Simulation summary

optPBE-vdW predicts that CuAlF6 (R-3) has a magnetic moment of 0.25 μB per atom. DFT (r2SCAN) predicts that MnCo₇ (Fm-3m, No. 225) (at 3 GPa) has a magnetic moment of 1.97 μB per atom. DFT (PBEsol) gives MoVPt2S8 (P2) a magnetic moment of 0.08 μB per atom. PBEsol+SOC gives In₂PbFeCl₆ (R-3, No. 148) (-0.8% uniaxial strain along [11-20]) a magnetic moment of 0.40 μB per atom. DFT (PBEsol) predicts that HfFe₂In (P4/mmm, No. 123) has a magnetic moment of 0.25 μB per atom. WC gives TiCoNi₂ (P4/mmm, No. 123) (+2% biaxial strain in the (001) plane) a magnetic moment of 0.18 μB per atom. HSEsol gives MnCl3 (R-3) a magnetic moment of 1.00 μB per atom. DFT (r2SCAN) predicts that Pt₄CoAl₅ (P4/mmm, No. 123) (on the lattice of Rh4CoAl5) has a magnetic moment of 0.08 μB per atom. rVV10 gives Sn₂NiF₆ (P-3, No. 147) (spins alternating (0001) planes) a magnetic moment of 0.00 μB per atom. DFT (r2SCAN) predicts that Ba₂LaIrO₆ (C2/m, No. 12) (-0.5% biaxial strain in the (001) plane) has a magnetic moment of 0.20 μB per atom. DFT (r2SCAN) predicts that MoFe4Au (F-43m) (+2% biaxial strain in the (001) plane) (remark: doubtful) has a magnetic moment of 1.40 μB per atom. DFT (r2SCAN) predicts that CuCr2Te4 (Fd-3m) (spins parallel) has a magnetic moment of 0.78 μB per atom. When CuCr2Te4 (spinel, Fd-3m) is measured, the saturation moment per atom is 0.704 μB (4 K).